DFT results

conversion of surface-bound NH3 to surface-bound NH2 and one H adatom on Rh(111) with acac preadsorbed at an areal density of 1.3 nm⁻², 1.57 nm² cell, acac: acetylacetonate | RPBE//rev-vdW-DF2 (remark: not checked against measurements) | reaction energy (each species adsorbed separately) 0.43 eV
SiH2CH3* → CH3* + SiH2* on Si-terminated RhSi(011) (MnP-type, b < a < c) | RPBE//rev-vdW-DF2 (remark: not checked against measurements) | reaction energy (each species adsorbed separately) -0.10 eV
Si(100)-2×1 fully covered by H–Si–Si–NH2 dimers with the same orientation along the row, reaction NH2* + aniline → NHPh* + NH3, 1.18 nm² cell | ωB97M-V//r2SCAN+rVV10 (remark: not checked against measurements) | reaction energy (from the separated reactants to the adsorbed products) -0.67 eV | reaction energy (from the separated reactants to the separated products) -0.26 eV | desorption energy of the gaseous product 0.41 eV
elementary step CO2* + * → CO* + O* on Mo(321) | r2SCAN+rVV10//rev-vdW-DF2 (remark: not checked against measurements) | reaction energy (each species adsorbed separately) -1.28 eV
Ru–acac bond cleavage on Ru(0001) (Ru(acac)(CO)* → Ru(CO)* + acac*), acac: acetylacetonate | rev-vdW-DF2 (remark: this method puts whole depositions too far uphill) | reaction energy (each species adsorbed separately) 0.14 eV
amorphous Al2O3 with 7.2 OH per 100 Å² of surface, reaction O-H* + PH2(tBu) → O-PH2* + isobutane (PH2(tBu) = (tert-butyl)phosphine), 1.11 nm² cell | r2SCAN+rVV10 (remark: not checked against measurements; one patch of a glass that a learned potential made; other bonds change too; the slab has a lower form) | reaction energy (from the separated reactants to the adsorbed products) -1.02 eV | reaction energy (from the separated reactants to the separated products) -0.61 eV | desorption energy of the gaseous product 0.41 eV
the reaction OH* → H* + O* on Al/Rh-terminated RhAl(110) | rev-vdW-DF2 (remark: not checked against measurements) | reaction energy (each species adsorbed separately) -0.38 eV
reaction Al(N(CH3)2)2(Cp)* → Al(N(CH3)2)2* + (Cp)* on Al-terminated RuAl(100) | rev-vdW-DF2 (remark: this method puts whole depositions too far uphill) | reaction energy (each species adsorbed separately) 0.14 eV
methyl-terminated amorphous SiO2 with residual OH (2.8 Si-CH3 and 1.4 OH per nm²), a model of SiOCH, reaction O-H* + SiMe2(NMe2)2 → O-SiMe2(NMe2)* + HNMe2 (SiMe2(NMe2)2 = bis(dimethylamino)dimethylsilane), 1.45 nm² cell | HSE06-D3(BJ)//r2SCAN+rVV10 (remark: not checked against measurements; one patch of a glass that a learned potential made; the slab may have a lower form) | reaction energy (from the separated reactants to the adsorbed products) -1.64 eV | reaction energy (from the separated reactants to the separated products) -1.18 eV | desorption energy of the gaseous product 0.47 eV
clean TiN(100), reaction acetone → C3H6O* (in which its C bonds to the surface's N), 1.16 nm² cell | rev-vdW-DF2//r2SCAN+rVV10 (remark: not checked against measurements) | reaction energy (from the separated reactants to the adsorbed products) -0.64 eV
CH3CH* + O* → CH3C* + OH* step on the (211) surface of Ir | optB88-vdW//rev-vdW-DF2 (remark: not checked against measurements) | reaction energy (each species adsorbed separately) -0.21 eV
decomposition of surface-bound RuH(PF3) to RuH* and PF3* on Ru/Si-terminated CsCl-type RuSi (110) | r2SCAN+rVV10//rev-vdW-DF2 (remark: this method puts whole depositions too far uphill) | reaction energy (each species adsorbed separately) 0.40 eV
CH3C(CH2)NCHCNC(ads) → CH3C(CH2)NCHC(ads) + CN(ads) on δ-Ni2Si(100) with Ni termination, axes b < a < c | RPBE//rev-vdW-DF2 (remark: not checked against measurements; the surface itself rearranges) | reaction energy (each species adsorbed separately) -0.35 eV
a-Si3N4 with an areal density of 4.3 per nm² for NH2 and 4.3 per nm² for NH, reaction [C2H3O2]* + Ru(cymene)(chd) → [C2H3O2]Ru(cymene)* + chd (Ru(cymene)(chd) = (1,3-cyclohexadiene)(p-cymene)ruthenium) at a full inhibitor layer of acetic acid (bound by AcOH + NH2* → C2H3O2* + NH3; 4.3 per nm²), 1.16 nm² cell | optB88-vdW//r2SCAN+rVV10 (remark: not checked against measurements; its edge-sharing tetrahedra may be unusually reactive; one patch of a glass that a learned potential made; the slab has a lower form) | reaction energy (from the separated reactants to the separated products) 1.93 eV
reaction cyclo[CH2CHCHCHCHCH]* → C6H6* + H* on Mo/N-terminated β-Mo2N(001) | RPBE//rev-vdW-DF2 (remark: not checked against measurements) | reaction energy (each species adsorbed separately) -0.62 eV
Mo native oxide, modeled as a-MoO3 with 4.1 OH/nm², reaction O-H* + HfCp2Me2 → O-Hf(C5H5)2Me* + CH4 (HfCp2Me2 = bis(cyclopentadienyl)dimethylhafnium), 1.46 nm² cell | HSE06-D3(BJ)//r2SCAN+rVV10 (remark: not checked against measurements; one patch of a glass that a learned potential made) | reaction energy (from the separated reactants to the separated products) -2.91 eV